DFT results

According to PBEsol ΔSCF on r2SCAN+rVV10 geometries, a Cl atom (in Cl4Ta; bonded to Ta; accepting an H bond from O) of the adsorbed product of the step O-H* + TaCl5 → O-TaCl4* + HCl on a-HfO<sub>2</sub> functionalized with OH at 6.7 groups/nm² (adsorbate coverage of 0.84 per nm²) (remark: its lab check passed, but had no case like this; one small patch, and a learned potential made the glass; the product may have lower forms) has a Cl 2p3/2 binding energy (referenced to the vacuum level of the adsorbate-free surface, calibrated to one measured line) of 202.73 eV. At the HSE06 ΔSCF on r2SCAN+rVV10 geometries level, a Cl atom (bonded to Cl) of intact adsorbed Cl2 on bare (101) surface of anatase TiO<sub>2</sub> (adsorbate coverage of 0.86 per nm²) (remark: its lab check passed, but had no case like this; less sure, as electrons probably drifted into a level that the hole pulls down) shows a Cl 2p3/2 binding energy (referenced to the vacuum level of the adsorbate-free surface, calibrated to one measured line) of 206.73 eV. At the HSE06 ΔSCF on r2SCAN+rVV10 geometries level, a Cl atom (bonded to W, and to Al of the surface; one of 2 alike) of intact adsorbed WOCl4 on pristine (0001) facet of α-phase Al<sub>2</sub>O<sub>3</sub> (adsorbate coverage of 0.73 per nm²) (remark: its lab check passed, but had no case like this; partly dissociated, with a bond stretched by over 18%; at best metastable, as a reacted form is lower; a bond of the surface opens) shows a Cl 2p3/2 binding energy (referenced to the vacuum level of the adsorbate-free surface, calibrated to one measured line) of 204.75 eV. At the PBEsol ΔSCF on r2SCAN+rVV10 geometries level, a Cl atom (in C3H9ClSbSeSi; bonded to Sb) of the adsorbed product of the step O-SbCl2* + Se(SiMe3)2 → O-SbCl(Se(SiMe3))* + SiMe3Cl (earlier: SbCl3 binds at O-H and loses Cl as HCl) on α-cristobalite SiO2(101) with 4.9 single silanols per nm² (coverage 0.61 per nm²) (remark: its lab check passed, but had no case like this; the product may have lower forms; less sure, as electrons probably drifted into a level that the hole pulls down) shows a Cl 2p3/2 binding energy (referenced to the vacuum level of the adsorbate-free surface, calibrated to one measured line) of 204.48 eV. According to PBEsol ΔSCF on r2SCAN+rVV10 geometries, a Cl atom (in ClH2Si; bonded to Si) of the adsorbed product of the step SiH2Cl2 → SiH2Cl* + Cl* on bare Cu(100) (coverage 0.99 per nm²) (remark: its lab check passed, but had no case like this; the product may have lower forms) has a Cl 2p3/2 core-level binding energy (CLBE, Fermi-level reference, aligned to one measured peak) of 198.98 eV. According to r2SCAN ΔSCF on r2SCAN+rVV10 geometries, a Cl atom (bonded to 2 Cu of the surface; one of 2 alike) of reacted Si2Cl6 (split into Cl4Si2 (on Cu and O) and 2 × Cl (on Cu)) on clean (111)-oriented Cu<sub>2</sub>O surface (adsorbate coverage of 0.81 per nm²) (remark: its lab check passed, but had no case like this; another termination may be more stable; the surface is metastable, as it has a lower form; other products may be lower) has a Cl 2p3/2 binding energy (referenced to the vacuum level of the adsorbate-free surface, calibrated to one measured line) of 203.04 eV. According to PBEsol ΔSCF on r2SCAN+rVV10 geometries, a Cl atom (bonded to Nb; one of 2 alike) of intact adsorbed NbCl5 on (2×2)-O/Ru(0001) (0.25 ML, hcp hollow) (adsorbate coverage of 0.99 per nm²) (remark: its lab check passed, but had no case like this) has a Cl 2p3/2 core-level binding energy (CLBE, Fermi-level reference, aligned to one measured peak) of 197.66 eV. At the PBEsol ΔSCF on r2SCAN+rVV10 geometries level, a Cl atom (bonded to Si; accepting an H bond from O) of intact adsorbed Si(nPr)Cl3 on hydroxylated (-111) face of monoclinic-phase ZrO<sub>2</sub> bearing 4.5 bridging OH groups per square nanometer (adsorbate coverage of 0.75 per nm²) (remark: its lab check passed, but had no case like this; partly dissociated, with a bond stretched by over 18%; at best metastable, as a reacted form is lower; a bond of the surface opens) shows a Cl 2p3/2 binding energy (referenced to the vacuum level of the adsorbate-free surface, calibrated to one measured line) of 203.08 eV. At the PBEsol ΔSCF on r2SCAN+rVV10 geometries level, a Cl atom (bonded to B; Cl-B 1.80 Å) of intact adsorbed BCl3 on clean (110)-oriented GaAs surface (adsorbate coverage of 0.74 per nm²) (remark: its lab check passed, but had no case like this) shows a Cl 2p3/2 binding energy (referenced to the vacuum level of the adsorbate-free surface, calibrated to one measured line) of 204.13 eV. At the r2SCAN ΔSCF on r2SCAN+rVV10 geometries level, a Cl atom (bonded to Si, and to Ir of the surface) of intact adsorbed SiH3Cl on (2×2) phase of fcc-site O on Ir(111) at 1/4 ML coverage (adsorbate coverage of 0.98 per nm²) (remark: its lab check passed, but had no case like this; at best metastable, as a reacted form is lower) shows a Cl 2p3/2 core-level binding energy (CLBE, Fermi-level reference, aligned to one measured peak) of 199.62 eV. At the HSE06 ΔSCF on r2SCAN+rVV10 geometries level, a Cl atom (bonded to Hf, and to Ga of the surface; one of 4 alike) of intact adsorbed HfCl4 on clean (10-10)-oriented GaN surface (adsorbate coverage of 1.01 per nm²) (remark: its lab check passed, but had no case like this) shows a Cl 2p3/2 binding energy (referenced to the vacuum level of the adsorbate-free surface, calibrated to one measured line) of 204.16 eV. According to HSE06 ΔSCF on r2SCAN+rVV10 geometries, a Cl atom (in ClH2Si; bonded to Si; accepting 2 H bonds from O) of reacted SiH2Cl2 (split into ClH2Si (on O) and Cl (with no bond to the surface)) on AlN(0001) with its top Al layer fully capped by OH and H<sub>2</sub>O in a 3:1 ratio (adsorbate coverage of 1.00 per nm²) (remark: its lab check passed, but had no case like this; the slab has an unscreened polarization field; the surface is metastable, as it has a lower form; the slab's own field lowers the top's lines by roughly 0.55 eV against the substrate's; other products may be lower) has a Cl 2p3/2 binding energy (referenced to the vacuum level of the adsorbate-free surface, calibrated to one measured line) of 204.32 eV. According to r2SCAN ΔSCF on r2SCAN+rVV10 geometries, a Cl atom (bonded to Zr; one of 4 alike) of intact adsorbed ZrCl4 on β-Si<sub>3</sub>N<sub>4</sub>(0001) with 6.0 F and 6.0 NH per nm² (adsorbate coverage of 0.67 per nm²) (remark: its lab check passed, but had no case like this) has a Cl 2p3/2 binding energy (referenced to the vacuum level of the adsorbate-free surface, calibrated to one measured line) of 204.62 eV.